Within r2SCAN meta-GGA, Fr2YbF4 [I4/mmm] is found to have an abs. cross section per particle volume (small sphere in water, 400–700 nm) of 3.2 μm²/μm³ and an abs. cross section per particle volume (small sphere in water, 700–1350 nm) of 2.6 μm²/μm³.
TiNbMo4 [Cmmm] was studied in r2SCAN meta-GGA, where its abs. cross section per particle volume (small sphere in water, 400–700 nm) equals 9.8 μm²/μm³ and its abs. cross section per particle volume (small sphere in water, 700–1350 nm) equals 3.7 μm²/μm³.
Within r2SCAN meta-GGA, Ca3Pt8Bi [R3m] is found to have an abs. cross section per particle volume (small sphere in water, 400–700 nm) of 15 μm²/μm³ and an abs. cross section per particle volume (small sphere in water, 700–1350 nm) of 5.4 μm²/μm³.
Within r2SCAN meta-GGA, Mg3Ag [P63cm] is found to have an abs. cross section per particle volume (small sphere in water, 400–700 nm) of 8.9 μm²/μm³ and an abs. cross section per particle volume (small sphere in water, 700–1350 nm) of 3.2 μm²/μm³.
cubic antiperovskite Ca3SnN was studied in r2SCAN meta-GGA, where its abs. cross section per particle volume (small sphere in water, 400–700 nm) equals 8.6 μm²/μm³ and its abs. cross section per particle volume (small sphere in water, 700–1350 nm) equals 19 μm²/μm³.
Within r2SCAN meta-GGA, Ca3Pd4Sb2 [C2/m] is found to have an abs. cross section per particle volume (small sphere in water, 400–700 nm) of 23 μm²/μm³ and an abs. cross section per particle volume (small sphere in water, 700–1350 nm) of 5.2 μm²/μm³.
Within r2SCAN meta-GGA, Nb2MnRu [Fm-3m] is found to have an abs. cross section per particle volume (small sphere in water, 400–700 nm) of 9.4 μm²/μm³ and an abs. cross section per particle volume (small sphere in water, 700–1350 nm) of 2.8 μm²/μm³.
Within r2SCAN meta-GGA, YbOs2P2 [I4/mmm] is found to have an abs. cross section per particle volume (small sphere in water, 400–700 nm) of 14 μm²/μm³ and an abs. cross section per particle volume (small sphere in water, 700–1350 nm) of 7.3 μm²/μm³.
γ-titanium monohydride [P42/mmc] was studied in r2SCAN meta-GGA, where its abs. cross section per particle volume (small sphere in water, 400–700 nm) equals 14 μm²/μm³ and its abs. cross section per particle volume (small sphere in water, 700–1350 nm) equals 5.6 μm²/μm³.
Within r2SCAN meta-GGA, Ca3Rh4Sb4 [Immm] is found to have an abs. cross section per particle volume (small sphere in water, 400–700 nm) of 19 μm²/μm³ and an abs. cross section per particle volume (small sphere in water, 700–1350 nm) of 7.5 μm²/μm³.
Ac2Au3Al4Sn [P-4m2] was studied in r2SCAN meta-GGA, where its abs. cross section per particle volume (small sphere in water, 400–700 nm) equals 14 μm²/μm³ and its abs. cross section per particle volume (small sphere in water, 700–1350 nm) equals 6.5 μm²/μm³.
YGa5Al [P4/mmm] was studied in r2SCAN meta-GGA, where its abs. cross section per particle volume (small sphere in water, 400–700 nm) equals 11 μm²/μm³ and its abs. cross section per particle volume (small sphere in water, 700–1350 nm) equals 2.2 μm²/μm³.